Calculated properties

Task: estimate the OFR2 result for TiTaNb3C4 (Cm, no. 8) (remark: doubtful: it includes the strain energy of another functional's geometry).
Answer: TiNb4C4–TiTa4C4 mixing energy (I4/m endmembers as reference) -1.706 meV/atom